Simulation summary

Crystal	System	Method	Remark	Result
dissociative electron ionisation of an isolated WH2F4 molecule into WH2F3⁺, atomic fluorine and 2 outgoing electrons	-	ωB97M-V//ωB97X-D3(BJ)	not checked against measurements	thermochemical threshold E_th(0 K) 13.46 eV
gas-phase dissociation PHEt⁻ → PEt⁻ + H	-	ωB97M-V//ωB97X-D3(BJ)	not checked against measurements	ΔE of dissociation at 0 K 3.47 eV
dissociation of adsorbed CHCHO into adsorbed C2H2 and O on W(110)	-	harmonic transition-state theory on RPBE//rev-vdW-DF2	-	log10 k_fwd (s⁻¹) at 200 °C 10.7; log10 k_fwd (s⁻¹) at 300 °C 11.1; log10 k_fwd (s⁻¹) at 400 °C 11.4; log₁₀(k_−1/s⁻¹), reverse step, per site with θ = 1 for each reacting adsorbate, T = 300 °C -11.8
unsupported (001) nanosheet comprising 6 cationic layers of orthorhombic Pca21-ZrO2	polar axis [001], 2 × (O → NH) per side per 27 Å², surfaces named by the polarization before relaxation	r2SCAN+rVV10	not checked against measurements; the film left that phase as it relaxed, and what it became depends on the search	average metal–nitrogen bond distance for N bonded to 4 cations at the negatively poled surface 2.20 Å; mean QTAIM charge of N coordinated by 4 cations at the negative-polarization surface -1.69 e; ⟨d(M–NH2)⟩ for μ_2-NH2 on the P− face 2.36 Å; average Bader charge of NH2 coordinated to 2 cations on the negatively polarized surface -0.68 e; average metal–oxygen bond distance for O bonded to 2 cations at the negatively poled surface 2.03 Å; mean QTAIM charge of O coordinated by 2 cations at the negative-polarization surface -1.29 e